LDA gives GaInTe2 [I4/mcm, #140] (at 4 GPa, starting from the I4/mcm structure) an enthalpy relative to the I222 structure of -50.34 meV/atom.